Calculated properties

Compound; Space group; Functional; Remark; Result
ZrB2(10-11) (P6/mmm)/InGaP2(112) (P-4m2) [zincblende (110)]; -; r2SCAN+rVV10; this method failed a lab check: work of separation; separation work 1.95 J m⁻²
InGaP2(001)/PtSi interface; -; r2SCAN with HSE06 band edges; "this method failed a lab check: a barrier's change between two contacts on one III–V crystal; this method failed a lab check: a barrier's change between two nitrides or other such compounds on Si or Ge"; "Schottky barrier Φ_n 0.990 eV; Schottky barrier Φ_p 0.743 eV"
Ca3Al2As4; C2/c; TASK; -; calculated E_g,dir^TASK − E_g,fund^TASK 0.00 eV
Au(111) (Fm-3m)/Os(0001) (P63/mmc), lattice match 4; -; r2SCAN+rVV10; -; "separation work 3.29 J m⁻²; smallest cross-interface atomic separation 2.67 Å; interfacial contact potential -0.132 eV"
P4/mmm NbRu(101) on Fm-3m ZrO2(111); -; r2SCAN+rVV10 with HSE06 band edges; this method failed a lab check: a barrier's change between two metals on one substrate; "Schottky barrier Φ_n 0.763 eV; Schottky barrier Φ_p 4.23 eV"
Cu(100) (Fm-3m)/NbRh3(110) (Pm-3m), lattice match 3; -; r2SCAN+rVV10; -; "separation work 3.46 J m⁻²; smallest cross-interface atomic separation 2.35 Å; interfacial contact potential 0.293 eV"
amorphous Al0.7Ho0.3O1.5/GaN interface; -; DFT-r2SCAN; a learned potential made the glass; "dielectric film density 4.90 g/cm³; optical permittivity of the dielectric 3.00"
In4Se3(010) (Pnnm)/BaSnO3(100) (Pm-3m); -; r2SCAN+rVV10; -; "separation work 0.620 J m⁻²; smallest cross-interface atomic separation 2.24 Å; interface dipole barrier 1.13 eV"